DFT results

r2SCAN on r2SCAN+rVV10 geometries run on amorphous SiO2 with a surface OH density of 4.1 nm⁻², O atom (in C12H28HfO4; bonded to C and Hf; O-C 1.41 Å, O-Hf 1.93 Å; one of 2 alike) of reacted Hf(OiPr)4 (split into C9H21HfO3 (on O) and C3H7O (on Si)), areal coverage of 0.34 per square nanometer (remark: one small patch, and a learned potential made the glass; the surface is metastable, as it has a lower form; other products may be lower) finished: Bader charge on O in the ground state = -1.22 e, QTAIM charge of O in the presence of the core hole, including the hole's charge = -0.70 e, Bader electrons gained by the adsorbate upon core-hole creation (overestimates the charge transfer) = 0.10, range (max − min) of O 1s shifts over like atoms in the initial-state approximation = 0.06 eV
r2SCAN on HSE06 geometries run on monoclinic HfO2 (P21/c), Si on Hf's site next to interstitial Cu, charge 0, spin 1/2, about C1 symmetry, nucleus: Hf with 7 O at 2.04 to 2.24 Å, 5.13 Å from the atom with the most spin (remark: hardly checked against measurements for such a metal; the isotropic part lacks core polarization) finished: ¹⁷⁷Hf isotropic hyperfine parameter a_iso = 6.53 MHz, dipolar ¹⁷⁷Hf hyperfine coupling constant T (A∥ = a_iso + 2T) = 0.54 MHz
transition-state theory on r2SCAN+rVV10 run on hydroxylated α-Al2O3(0001) (15.3 bridging OH nm⁻²), reaction O-H* + Ti(OMe)4 → O-Ti(OMe)3* + MeOH (first ligand exchange), calculated in a cell of 1.37 square nanometers (remark: this method missed its lab check on barriers; a higher saddle may lie on the way) finished: log10 of the first-order rate constant in s⁻¹ for barrier crossing from the adsorbed state at 100 °C = 5.5, log10 of the first-order rate constant in s⁻¹ for barrier crossing from the adsorbed state at 200 °C = 6.9, log10 of the first-order rate constant in s⁻¹ for barrier crossing from the adsorbed state at 300 °C = 7.8, log10 of the first-order rate constant in s⁻¹ for barrier crossing from the adsorbed state at 400 °C = 8.4